Calculated properties

DFT (r2SCAN) predicts that CaMnHf2Se6 (Fdd2) has an E_f of -1.53 eV atom⁻¹. r2SCAN+rVV10 predicts that Ta₃Sb₄ (C2/m, no. 12) has an E_f of -0.13 eV atom⁻¹. r2SCANh gives Ga₂₀Sr₉O₃₄Cl₁₀ (P3̄, no. 147) an E_f of -2.38 eV atom⁻¹. r2SCAN+U predicts that AlCo₂LaO₅ (P1, no. 1) has an E_f of -2.54 eV atom⁻¹. DFT (r2SCAN) gives Au₃YO₆ (Pmmn, no. 59) an E_f of -1.13 eV atom⁻¹. r2SCAN+rVV10 gives GaInPb₂Te₅ (Pbca, no. 61) an E_f of -0.37 eV atom⁻¹. DFT (r2SCAN) predicts that SiO₂ (I4̄3m, no. 217) has an E_f of -3.01 eV atom⁻¹. Experiment gives SiO2 (alpha, P3121) a formation enthalpy of -910.94 kJ/mol (298 K). r2SCAN+rVV10 gives Ta₂AgTe₄ (C2/m, no. 12) (spin polarization neglected) an E_f of -0.34 eV atom⁻¹. r2SCAN+rVV10 gives Ru2AgP3 (P42/mmc) an E_f of -0.20 eV atom⁻¹. r2SCAN+rVV10 predicts that IrAsS₃ (Cc, no. 9) has an E_f of -0.29 eV atom⁻¹. DFT (r2SCAN) predicts that InLi₄O₂ (P3̄m1, no. 164) has an E_f of -1.69 eV atom⁻¹. DFT (r2SCAN) predicts that MoZr₂CuN₄ (C2, no. 5) has an E_f of -1.12 eV atom⁻¹. DFT (r2SCAN) gives Mo₂ZnO₅ (P3m1, no. 156) an E_f of -2.00 eV atom⁻¹. r2SCAN+rVV10 predicts that SnGa₄NaSb₃ (P4̄3m, no. 215) has an E_f of -0.17 eV atom⁻¹. r2SCANh predicts that TiZnN₂ (P3m1, no. 156) has an E_f of -1.05 eV atom⁻¹. DFT (r2SCAN) gives Ti₄NiMgN₆ (C2/m, no. 12) an E_f of -1.46 eV atom⁻¹.